compound  case  method  remark  net number of Co atoms deposited per unit area per cycle at 400 °C [atoms/nm²]  net number of Si atoms deposited per unit area per cycle at 400 °C [atoms/nm²]
three-step thermal ALD of CoSi with CoCl₂, SiHCl₃ and H₂ pulses, in that order, on CoSi(100) with mixed Co–Si termination  doses: 10 Pa for 2 s then 100 Pa for 10 s then 100 Pa for 10 s, with 5 s purges  a mean-field microkinetic model on r2SCAN+rVV10//rev-vdW-DF2 (worse than guessing on published processes)  this model missed its lab check; growth from the precursor alone may be false; some by-products' volatility is assumed; the slab's lower magnetic state isn't used; unlimited, CVD-like growth from an endless supply of gas, off the film's composition; the amount may depend on the film's assumed reach  43  80
thermal ALD of CoSi2 on Si-terminated CoSi2(111) from Co(acac)2, then SiH3CH3  doses: 10 Pa for 2 s then 100 Pa for 10 s, with 5 s purges, acac: acetylacetonate  a mean-field microkinetic model on optB88-vdW//rev-vdW-DF2 (worse than guessing on published processes)  this model missed its lab check; growth from the precursor alone may be false; the model has no sink for the precursor's carbon, so any that stays limits growth; saturation is unsure, as dense layers rebuild the surface; no growth of CoSi2, with solid SiO2 favoured; that may be false, as this functional puts deposition too far uphill  0.00  0.0099